Simulation summary

Compound, Space group, Method, Remark, Result
Mg7Ag5In, Imm2, r2SCAN meta-GGA, -, real permittivity ε′ at 633 nm -27; absorptive part ε_2 of the complex permittivity for 633 nm light 16
orthorhombic YCu₃Zn₂, "Cmmm, #65", r2SCAN meta-GGA, -, average Bader volume per Y atom 15.7 Å³; average Bader volume per Cu atom 15.0 Å³; average Bader volume per Zn atom 15.5 Å³
tetragonal Zr₅TaRu₄, "P4/mmm, #123", r2SCAN meta-GGA, -, average Bader volume per Zr atom 13.6 Å³; average Bader volume per Ta atom 23.9 Å³; average Bader volume per Ru atom 21.8 Å³
monoclinic C₁₂H₁₅NO₅, "P2₁, #4", r²SCAN+rVV10, -, atomic volume 8.2 Å³/atom
orthorhombic AgAu₃Zn₈, "Fmmm, #69", r2SCAN meta-GGA, -, principal component of the electric field gradient at the silver site 7.22 ×10²¹ V/m²; asymmetry parameter of the electric field gradient at Ag 0.68
orthorhombic La₅Y₃O₁₂, "I2₁2₁2₁, #24", r²SCAN shifted to the HSE06 gap, -, n(0) 1.93; ε_∞ 3.72; optical constant n at 589 nm 1.96; long-wavelength birefringence 0.004; birefringence Δn at 589 nm 0.004; Abbe value 38
NiMnP2O7, C2, r²SCAN+U, -, electron DOS effective mass 19 m₀; conduction band effective density of states N_c at 300 K 2e+21 per cm³; separation between the lowest conduction band and the next one of the same spin 0.04 eV; hole eff. mass 16 m₀; effective hole mass for density of states calculations 15 m₀; N_V (300 K) 1.4e+21 per cm³
NaLiSnO3, C2/m, r²SCAN with spin–orbit coupling, -, VB spin splitting 0.00 meV; linear spin-splitting coefficient for holes 0.00 eV Å; spin-splitting energy ΔE (CB) 0.00 meV; linear spin-splitting coefficient of the conduction band 0.00 eV Å
tetragonal Cs₂LiAgCl₄, "P4mm, #99", r²SCAN+rVV10, -, theoretical energy band gap 3.25 eV
rhombohedral Li₃Tm₃ZrSe₈, "R3̄m, #166", r2SCAN meta-GGA, -, ΔE(VB1–VB2) 0.00 eV
hexagonal SrLa₂Au₆, "P6/mmm, #191", r2SCAN meta-GGA, -, Sr 4d PDOS at E_F (states/eV/Sr atom) 0.50; La 5d PDOS at E_F (states/eV/La atom) 1.12; La 4f PDOS at E_F (states/eV/La atom) 0.15; Au 5d PDOS at E_F (states/eV/Au atom) 0.056
hexagonal TaIrZn, "P6̄2m, #189", r2SCAN meta-GGA, "metallic, and in good metals electrons carry most of the heat", "bulk-to-shear modulus ratio 2.90; longitudinal speed of sound 4.62 km s⁻¹; transverse acoustic velocity 2.25 km s⁻¹; average sound velocity 2.52 km s⁻¹; Θ_D 303 K; κ_ph,min 0.83 W/m·K"
RbAgTiBr6, P312, HSE06 hybrid DFT, -, theoretical smallest direct gap 2.08 eV; theoretical E_gap with SO coupling 2.02 eV
LaSe2, P4bm, r²SCAN+rVV10, -, NN Se–Se separation 2.51 angstrom; shortest La–Se bond length 2.96 angstrom
rhombohedral Ba₂CuReO₆, "R3̄m, #166", r2SCAN meta-GGA, -, atomic volume 13.9 Å³/atom
Ca2TiRh4As3, P-4m2, r2SCAN meta-GGA, -, bare Drude plasma energy 2.68 eV; lowest of the three principal unscreened plasma energies 2.08 eV; lowest plasmon energy 15.77 eV; solar absorptance of an opaque sample 50 %; VLT (10 nm film) 28 %; hyperbolic window width 0.00 eV